| formula | case | theory | E_surf [J/m^2] |
|---|---|---|---|
| cubic strontium germanate | (211)-oriented surface | DFT-r2SCAN | 1.0 |